cubic CrN, Vac_N^{0}, N-rich growth conditions
functional: r²SCAN
formation energy: 2.2 eV

orthorhombic Ni2La3O7 in Cmcm, No. 63, Vac_La^{0}, 8g (0.18, 0.24, 0.25), lanthanum-rich growth
functional: r2SCAN+U
formation energy: 9.2 eV

SrAu2In2 intermetallic in Pnma, No. 62, Vac_In^{0}, Wyckoff 4c, x = 0.1, y = 0.25, z = 0.45, indium-rich
functional: r²SCAN
remark: ends as Au on In's site beside a vacancy of Au
formation energy: 1.1 eV

Gd2Ru2O7 in Fd-3m, neutral O vacancy, site 48f at 0.42 0.12 0.12, O-rich
functional: r²SCAN
formation energy: 4.1 eV

nickel platinum fluoride (NiPtF6) in R-3, No. 148, Vac_F^{0}, F-rich growth conditions
functional: r2SCAN+U
formation energy: 3.7 eV

AlTi2N MAX phase, Vac_Al^{0}, Al-rich growth conditions
functional: r²SCAN
formation energy: 3.3 eV

MgGeP2 in I-42d, neutral P vacancy, P-rich
functional: r²SCAN
formation energy: 2.4 eV

Cu5Ag2 intermetallic in C2/m, No. 12, Vac_Cu^{0}, Cu-rich chemical potentials, position 4i, (x, y, z) = (0.46, 0, 0.28)
functional: r²SCAN
formation energy: 0.8 eV